Calculations on the (100) face of Mo2W2V7 (C2/m, No. 12) (d_slab = 16.2 Å) with HSE03 (remark: doubtful: it includes the strain energy of another functional's geometry) yield a γ_surf of 3.18 J m-2.